DFT results

Compound	Case	Method	Remark	Result
adsorbate-free Mo (110) facet	C atom (in C8H20N2Si; bonded to H, N and C, and to 3 Mo of the surface) of reacted SiH2(NEt2)2 (split into C8H21N2Si (on Mo) and H (on Mo)), coverage 0.65 × 10¹⁴ cm⁻²	PBEsol ΔSCF on r2SCAN+rVV10 geometries	not checked against measurements; other products may be lower	core-level C 1s binding-energy shift (relative to C bonded to 2 H, N and C in gaseous SiH2(NEt2)2, after adding the adsorbate-free surface's work function) -1.06 eV
amorphous SiO₂ surface with OH at an areal density of 4.1 nm⁻²	C atom (in a molecule with no bond to the surface; bonded to 3 H and Si; one of 3 alike) of intact adsorbed SiMe3(OH), coverage 0.69 × 10¹⁴ cm⁻²	r2SCAN ΔSCF on r2SCAN+rVV10 geometries	not checked against measurements; one small patch, and a learned potential made the glass; the surface is metastable, as it has a lower form	core-level C 1s binding-energy shift (relative to C bonded to 3 H and Si in gaseous SiMe3(OH)) -0.44 eV; initial-state part of the C 1s shift (relative to C bonded to 3 H and Si in gaseous SiMe3(OH)) 0.24 eV; final-state (screening) part of the C 1s shift (relative to C bonded to 3 H and Si in gaseous SiMe3(OH)) -0.68 eV
amorphous HfO₂ surface with OH at an areal density of 6.7 nm⁻²	C atom (in a molecule with no bond to the surface; bonded to 3 H and C; one of 2 alike) of intact adsorbed Ru(EtCp)2, coverage 0.84 × 10¹⁴ cm⁻²	r2SCAN ΔSCF on r2SCAN+rVV10 geometries	not checked against measurements; one small patch, and a learned potential made the glass	core-level C 1s binding-energy shift (relative to C bonded to 3 H and C in gaseous Ru(EtCp)2) -1.12 eV; initial-state part of the C 1s shift (relative to C bonded to 3 H and C in gaseous Ru(EtCp)2) -0.14 eV; final-state (screening) part of the C 1s shift (relative to C bonded to 3 H and C in gaseous Ru(EtCp)2) -0.98 eV
SiO₂/4H-SiC(11̄00) stack	C atom (bonded to 1 C at 1.73 Å and 3 Si at 1.90 to 2.00 Å; bonded to the added C; 1.2 Å into the 4H-SiC from the interface) at C on Si's site (charge 0; 2.0 Å into the 4H-SiC from the interface) in a stack	HSE06 ΔSCF	atoms' shifts narrowly missed their lab check; one small model of the interface	core-level C 1s binding-energy shift (relative to the mean line inside the 4H-SiC without the defect) 0.83 eV